r2SCAN-D4//ωB97X-D3(BJ) predicts that the gas-phase dissociative ionization e⁻ + WCl5(NHMe2) → WCl5 + HNMe2⁺ + 2 e⁻ (remark: not checked against measurements) has a 0 K thermochemical threshold energy of 9.23 eV.
CCSD(T)//ωB97X-D3(BJ) gives the gas-phase dissociative ionization e⁻ + AlMe(NCO) → AlMe + NCO⁺ + 2 e⁻ (remark: not checked against measurements) a 0 K thermochemical threshold energy of 15.41 eV.
ωB97M-V//ωB97X-D3(BJ) gives dissociative attachment of a free electron to an isolated AsCl molecule to form As⁻ and Cl (remark: not checked against measurements) a 0 K thermochemical threshold energy of 2.38 eV.
r2SCAN-D4//ωB97X-D3(BJ) predicts that the reaction Ga(NH$_{2}$)$_{3}$(g) + e⁻ → Ga(NH$_{2}$)$_{2}$⁻(g) + NH$_{2}$(g) (remark: not checked against measurements) has a 0 K thermochemical threshold energy of 2.21 eV.
r2SCAN-D4//ωB97X-D3(BJ) predicts that the gas-phase EI fragmentation CClI$_{3}$ + e⁻ → [CClI$_{2}$]⁺ + I + 2e⁻ has a 0 K thermochemical threshold energy of 8.96 eV.
B2GP-PLYP-D3(BJ)//ωB97X-D3(BJ) predicts that the gas-phase dissociative electron attachment e⁻ + In(OEt) → In⁻ + OEt (remark: not checked against measurements; an atom's spin-orbit lowering may be too small; a structure keeps a stray imaginary mode) has a 0 K thermochemical threshold energy of 3.25 eV.
B2GP-PLYP-D3(BJ)//ωB97X-D3(BJ) predicts that the gas-phase dissociative electron attachment e⁻ + AlH2F → AlHF + H⁻ (remark: not checked against measurements) has a 0 K thermochemical threshold energy of 3.00 eV.
B2GP-PLYP-D3(BJ)//ωB97X-D3(BJ) predicts that the loss of I⁻ from NiI(NH$_{2}$) on gas-phase electron attachment to leave neutral Ni(NH$_{2}$) (remark: not checked against measurements; spin-contaminated; an electronic state is unsure) has a 0 K thermochemical threshold energy of 0.55 eV.
ωB97M-V//ωB97X-D3(BJ) predicts that the gas-phase dissociative ionization e⁻ + AcOMe → OAc⁺ (rearranged) + CH3 + 2 e⁻ (parent molecule: methyl acetate) has a 0 K thermochemical threshold energy of 11.38 eV.
B2GP-PLYP-D3(BJ)//ωB97X-D3(BJ) gives the gas-phase ion-pair formation e⁻ + SnF4(py) → SnF3(py)⁺ + F⁻ + e⁻ (py: pyridine) (remark: not checked against measurements) a 0 K thermochemical threshold energy of 8.41 eV.
PBE0-D3(BJ)//ωB97X-D3(BJ) predicts that the gas-phase dissociative electron attachment e⁻ + HiPr-amd → CH3CHNC(CH3)NHCH(CH3)2⁻ + CH3 (parent molecule: N,N'-diisopropylacetamidine) (remark: not checked against measurements) has a 0 K thermochemical threshold energy of 3.07 eV.
ωB97M-V//ωB97X-D3(BJ) predicts that the gas-phase dissociative ionization e⁻ + TiCl(NMe2) → TiCl + NMe2⁺ + 2 e⁻ (remark: not checked against measurements; unsure, as CCSD(T) disagrees; a ground state's spin is unsure; the ion is taken intact, though it has a lower isomer) has a 0 K thermochemical threshold energy of 12.31 eV.